{"compound": "amorphous Fe79B16C5", "method": "r²SCAN", "remark": "a learned potential made the glass", "elastic modulus [GPa]": 158.641}
{"compound": "amorphous Ni63Ti21P16 (at.%)", "method": "r²SCAN", "remark": "a learned potential made the glass; the density missed its lab check", "elastic modulus [GPa]": 121.788, "mean coordination by solid-angle shells": 11.863, "mean bond length by solid-angle shells [Å]": 2.544}
{"compound": "amorphous Ni59Nb28Si13 (at.%)", "method": "r²SCAN", "remark": "a learned potential made the glass; the density missed its lab check", "elastic modulus [GPa]": 131.522, "mean coordination by solid-angle shells": 12.167, "mean bond length by solid-angle shells [Å]": 2.618}
{"compound": "amorphous Zr54Ni46", "method": "r²SCAN", "remark": "a learned potential made the glass; the density missed its lab check", "elastic modulus [GPa]": 70.634, "mean coordination by solid-angle shells": 12.197, "mean bond length by solid-angle shells [Å]": 2.903}